DFT results

In2Se3-tet on SnS2 was studied in r²SCAN+rVV10, where its interfacial binding energy (Eb) equals 11.8 meV/Å², its interlayer spacing equals 3.52 Å and its interface dipole equals -0.0222 eV.
Within r²SCAN+rVV10, 1L-HfNI/1L-BiITe is found to have an interfacial binding energy (Eb) of 13.0 meV/Å², an interlayer spacing of 3.79 Å and an interface dipole of -0.0704 eV.
Within r²SCAN+rVV10, 1L-MoSeS/1L-Mo0.25W0.75Te2 is found to have an interfacial binding energy (Eb) of 17.7 meV/Å², an interlayer spacing of 3.62 Å and an interface dipole of 0.157 eV.
Within r²SCAN+rVV10, 1L-BiOI/1L-TeO2 is found to have an interfacial binding energy (Eb) of 12.7 meV/Å², an interlayer spacing of 3.29 Å and an interface dipole of -0.0289 eV.
1L-Bi2Te2Se/1L-antimonene was studied in r²SCAN+rVV10 (remark: unreliable, as it has next to no gap), where its interfacial binding energy (Eb) equals 13.1 meV/Å², its interlayer spacing equals 3.64 Å and its interface dipole equals 0.0421 eV.
1L-ZrNBr/1L-MoO3 was studied in r²SCAN+rVV10 (remark: unreliable, as it has next to no gap), where its interfacial binding energy (Eb) equals 9.34 meV/Å², its interlayer spacing equals 3.05 Å and its interface dipole equals -0.212 eV.
Within r²SCAN+rVV10, SiH on Sb2Te3 is found to have an interfacial binding energy (Eb) of 8.68 meV/Å², an interlayer spacing of 2.89 Å and an interface dipole of -0.0227 eV.
Within r²SCAN+rVV10, 1L-MoTeSe/1L-ZrSSe is found to have an interfacial binding energy (Eb) of 15.6 meV/Å², an interlayer spacing of 3.48 Å and an interface dipole of -0.0769 eV.
Within r²SCAN+rVV10, SnS on arsenene is found to have an interfacial binding energy (Eb) of 17.7 meV/Å², an interlayer spacing of 3.37 Å and an interface dipole of -0.0574 eV.
Within r²SCAN+rVV10, SnSe2 on WSi2N4 (remark: unreliable, as it has next to no gap) is found to have an interfacial binding energy (Eb) of 16.0 meV/Å², an interlayer spacing of 3.43 Å and an interface dipole of 0.133 eV.
1L-ZrSSe/1L-PdSe2 was studied in r²SCAN+rVV10, where its interfacial binding energy (Eb) equals 14.4 meV/Å², its interlayer spacing equals 3.28 Å and its interface dipole equals 0.126 eV.
Within r²SCAN+rVV10, WSeS on ZrSe2 is found to have an interfacial binding energy (Eb) of 15.6 meV/Å², an interlayer spacing of 3.39 Å and an interface dipole of -0.0496 eV.
Within r²SCAN+rVV10, 1L-MoO3/1L-PdS2 (remark: unreliable, as it has next to no gap) is found to have an interfacial binding energy (Eb) of 11.7 meV/Å², an interlayer spacing of 2.85 Å and an interface dipole of 1.19 eV.
Within r²SCAN+rVV10, Sb2Te2Se on MoSi2N4 is found to have an interfacial binding energy (Eb) of 16.2 meV/Å², an interlayer spacing of 3.54 Å and an interface dipole of 0.127 eV.
Within r²SCAN+rVV10, 1L-Mo0.5W0.5Se2/1L-PtS2 is found to have an interfacial binding energy (Eb) of 16.2 meV/Å², an interlayer spacing of 3.46 Å and an interface dipole of -0.103 eV.
Within r²SCAN+rVV10, WS2 on ZrS2 is found to have an interfacial binding energy (Eb) of 15.7 meV/Å², an interlayer spacing of 3.37 Å and an interface dipole of -0.0568 eV.
1L-WSSe/1L-WSeS was studied in r²SCAN+rVV10, where its interfacial binding energy (Eb) equals 17.8 meV/Å², its interlayer spacing equals 3.51 Å and its interface dipole equals -0.0506 eV.
Within r²SCAN+rVV10, 1L-Mo0.25W0.75Te2/1L-WSe2 is found to have an interfacial binding energy (Eb) of 17.4 meV/Å², an interlayer spacing of 3.72 Å and an interface dipole of -0.0408 eV.